First-principles data

TiMnCo₆ in P4/mmm, #123, (001) plane strained biaxially by +1.5%, remaining dimensions unchanged; v2-sregTM; density of states within about 0.2 eV of the Fermi energy: 1.391 states/eV per atom; spin polarization P close to the Fermi level: -4.77 %; maximum atom-resolved spin moment: 2.248 μB